Crystal & Symmetry & Case & Method & Remark & Fermi velocity averaged over the Fermi surface [×10⁵ m/s] \\
\hline
beta-Ta2H & C222 & r2SCAN structure, axes a < b < c & GGA-PBEsol & - & 6.33 \\
Co4SnSb12 & Im-3 & r2SCAN structure & LAK & - & 5.08 \\
NbBe$_2$ & Fd$\bar{3}$m & cell and coordinates from the r²SCAN meta-GGA & r²SCAN with spin–orbit coupling & - & 3.33 \\
CsCl-type MgRh & Pm-3m & r2SCAN structure & GGA-PBEsol & - & 7.56 \\
CaRh2Si2 & I4/mmm & r2SCAN structure & HSE06 hybrid DFT & - & 8.48 \\
CaZn$_2$Si$_2$ & I4/mmm & cell and coordinates from the r²SCAN meta-GGA & LAK & - & 9.08 \\
Nb$_5$Cu$_4$Si$_4$ & I4/m & cell and coordinates from the r²SCAN meta-GGA & HSE06 hybrid DFT & - & 4.44 \\
BaNiO3-type BaTiSe$_3$ & - & cell and coordinates from the r²SCAN meta-GGA & LAK & without dispersion, so weakly bound layers or chains may lie too far apart; its Fermi surface is small, so slight doping could change this greatly & 2.80 \\
L21 ScAu$_2$In & - & cell and coordinates from the r²SCAN meta-GGA & HSE06 hybrid DFT & - & 9.62 \\
Sc3RhC4 & Immm & r2SCAN structure, axes a < b < c & GGA-PBEsol & the lattice has imaginary phonons at 295 K in one or more functionals & 4.19 \\
purple plague (AuAl2) & Fm-3m & r2SCAN structure & HSE06 hybrid DFT & - & 13.6 \\
CuSe2 & Pnnm & r2SCAN structure, axes c < a < b & HSE06 hybrid DFT & - & 7.28 \\